At the r2SCAN level, trigonal InAg2LaO4 (P-3m1) shows a calculated smallest direct gap of 1.647 eV.

According to r2SCAN, Mo4GeSn3 (P-6m2) has a mean density of states in a window of roughly ±0.2 eV centred on EF of 0.618 states/eV per atom.

At the HSE03+SOC level, orthorhombic W2Mo (Cmme) shows a mean density of states in a window of roughly ±0.2 eV centred on EF of 0.359 states/eV per atom.

According to HSE03, triclinic ScO2 (P-1) (+3% uniaxial strain along [001]) has a volume of 11 Å3/atom.

According to PBEsol, cubic SnSr6S8 (Fm-3m) has a K0 of 48 GPa.

At the optB88-vdW level, orthorhombic ZnPdScY (Amm2) shows a calculated Eg of 0.0 eV.

At the PBEsol level, Co2NiIn3 (C2/m) shows a θD from elastic constants of 281.9 K.

According to GW (G0W0 from r²SCAN), rhombohedral CuCN (R3m) (on the lattice of AgCN) has a calculated Eg of 4.8 eV.

According to r2SCAN, triclinic KCsH2O2 (P1) (remark: doubtful: the cell and its end members may not have kept one structure) has an excess enthalpy over a mechanical mixture of Cmc21 CsHO and Cmc21 KHO of 27.47 meV atom⁻¹.

At the r2SCAN level, monoclinic Cd4MgTe3S2 (Cm) shows a mh* (harmonic average over directions) of 0.336 mₑ, a highest phonon frequency at q = 0 for the cell used in the calculation of 343.8 cm-1 and an excess enthalpy over a mechanical mixture of Imm2 MgCd4Te5 and Imm2 MgCd4S5 of 35.74 meV atom⁻¹.

At the rev-vdW-DF2 level, hexagonal Al3RuNb2 (P6_3/mmc) shows a mean density of states in a window of roughly ±0.4 eV centred on EF of 0.669 states/eV per atom.

According to HSE12s, hexagonal FeInO3 (P6_3/mmc) (at 12 GPa) (remark: not the ground state) has a frequency of the lowest Γ-point optical mode (negative values denote imaginary frequencies) of 85.40 cm-1.

According to r2SCAN, Ta3Ru (Fm-3m) has an elastic modulus C44 of 71.57 GPa, a Poisson's ratio νH in the Hill approximation of 0.341, a polycrystalline longitudinal elastic wave velocity vl of 4.682 km s⁻¹, a transverse sound velocity vt of the polycrystalline aggregate of 2.298 km s⁻¹ and a θD from elastic constants of 300.7 K.

At the HSE06+D3(BJ) level, rhombohedral AlTe (R3m) shows a calculated Eg of 1.5 eV.

According to SCAN+rVV10, rhombohedral GaYH6 (R-3m) (+2% biaxial strain in the (0001) plane) has a volume of 9 Å3/atom.

At the MACE-MPA-0 (machine-learned potential) level, hexagonal VInSe2 (P-6m2) (+2.25% shear strain between [0001] and [1-100]) shows an energy difference ΔE with respect to the unstrained lattice of 0.284 meV atom⁻¹ and a tangential stress of 0.175 GPa.

According to r²SCAN+rVV10, tetragonal NiFePt2Ca4N2 (I4/mmm) (-1.6% biaxial strain in the (001) plane) has a magnetic moment per atom of 0.2 μ_B/atom.

At the r2SCAN level, Zr2AuGa (P4/mmm) shows a basal-plane ρλ of 7.784 10⁻¹⁶ Ω m² and a ρ0λ along c of 26.09 10⁻¹⁶ Ω m².

At the HSE06 level, Ba2CaTaSe6 (C2/m) shows a volume of 29 Å3/atom.

At the OFR2 level, MnFe2Co (I4/mmm) shows a mean density of states in a window of roughly ±0.2 eV centred on EF of 1.211 states/eV per atom, an avg. Fermi velocity vF of 2.896 10⁵ m/s, a spin polarization ratio near the Fermi energy of 9.36 % and a max. atomic spin moment ms of 1.738 μB.

According to PBEsol, trigonal Ni2ZrP2 (P-3m1) has a volume of 14 Å3/atom.

According to r2SCAN, tetragonal InHf5 (P4/mmm) (on the lattice of Nb5In) has a mean density of states in a window of roughly ±0.2 eV centred on EF of 1.123 states/eV per atom, a polarization-averaged intraband plasma energy of 4.483 eV, an intraband plasma frequency ωp (E ∥ ab) of 5.245 eV, a bare c-axis plasma frequency ωp,c of 2.296 eV, a direction-averaged resistivity scaling figure of merit (ρ0λ) of 9.109 10⁻¹⁶ Ω m² and a basal-plane ρλ of 6.886 10⁻¹⁶ Ω m².

According to vdW-DF, chalcopyrite CuBS2 (-1% uniaxial strain along [110]) has an energy difference ΔE with respect to the unstrained lattice of 0.678 meV atom⁻¹ and a σ (uniaxial, tension positive) of -1.434 GPa.

At the r2SCAN level, monoclinic SnCu2O2 (C2/c) shows a calculated Eg of 0.7 eV.